DFT results

1. SrNiTeO$_{6}$ (space group P312, no. 149): r2SCAN+U density 5.17 g/cm³, energy above competing phases 5 meV/atom
2. Y4CuTe3 (space group Cmmm): r2SCAN+rVV10 density 5.97 g/cm³, energy above competing phases 49 meV/atom, cohesive energy 4.83 eV/atom, states at Fermi level 0.71 per eV per atom